Q: What does DFT-r2SCAN give for V3AuAg2S6 [P-62m] (remark: With all its spins parallel, the crystal lies 14 meV per spin above this order in r2SCAN, which is far less than in the model. So its spins don't follow the model, and none of these values can be relied on)?
A: The mean local plus induced spin moment per V atom is 0.49 Bohr magnetons.

Q: What does DFT-r2SCAN give for RhCdF6 [R-3]?
A: The mean local plus induced spin moment per Rh atom is 1 Bohr magnetons.

Q: What does r²SCAN+U give for ZnNiPtO4 [Imma]?
A: The mean local plus induced spin moment per Ni atom is 2 Bohr magnetons.

Q: What does r²SCAN+U give for NiTi2O5 [Cmcm]?
A: The mean local plus induced spin moment per Ni atom is 2 Bohr magnetons.

Task: estimate the r²SCAN+U result for FrMnVF6 [Imma].
Answer: mean local plus induced spin moment per Mn atom 5 Bohr magnetons and mean local plus induced spin moment per V atom 2 Bohr magnetons

Q: What does r²SCAN+rVV10 give for GdKGeS4 [P21]?
A: The mean local plus induced spin moment per Gd atom is 7 Bohr magnetons.

Q: What does DFT-r2SCAN give for FeCrVSi [F-43m]?
A: The mean local plus induced spin moment per V atom is 0.60 Bohr magnetons, the mean local plus induced spin moment per Cr atom is 1.08 Bohr magnetons and the mean local plus induced spin moment per Fe atom is 0.52 Bohr magnetons.

Q: What does DFT-r2SCAN give for MnPb2CsBr8 [P-1]?
A: The mean local plus induced spin moment per Mn atom is 3.99 Bohr magnetons.